First-principles data

* a free-standing (001) film of 6 cation layers cut from polar orthorhombic (Pca21) HfO2, polar axis c, with 2 NH3 taken up on each face per 26 Å² cell, faces named by its polarization as cut: r²SCAN+rVV10 (remark: not checked against measurements; the lowest empty level may be a vacuum state; the film left that phase as it relaxed, and what it became depends on the search; sensitive to the arrangement of H; the k-mesh can miss a band edge) electron affinity (polarization's positive face) 0.48 eV, electron affinity (polarization's negative face) 0.47 eV, computed band gap (counting any surface states) 3.9 eV
* vacuum-separated Hf0.5Zr0.5O2 (-111) slab containing 6 cation layers and constructed from the monoclinic structure (space group P21/c), Hf and Zr alternating from plane to plane, clean and uncapped: r²SCAN+rVV10 (remark: not checked against measurements; the k-mesh can miss a band edge) electron affinity (from the bulk band edge, mean of both faces) 2.95 eV
* antipolar Pbca ZrO2 (100) slab in vacuum (6 cation layers), (a, b, c) = (10.1, 5.3, 5.1) Å for indexing, bare slab in a (2 × 1) simulation cell: one-shot HSE06 on r²SCAN+rVV10 orbitals and geometries (remark: not checked against measurements; the k-mesh can miss a band edge) electron affinity (from the bulk band edge, mean of both faces) 3.40 eV
* β-Ga2O3(-201) slab in vacuum (6 cation layers, bulk space group C2/m), indexing cell 12.2 × 3.0 × 5.8 Å, surface cell 2×1, H2O coverage per face: 6 per 45 Å²: one-shot HSE06 on r²SCAN+rVV10 orbitals and geometries (remark: not checked against measurements; some molecules are loosely bound and turn easily; sensitive to the arrangement of H; the k-mesh can miss a band edge) electron affinity (from the bulk band edge, mean of both faces) 3.77 eV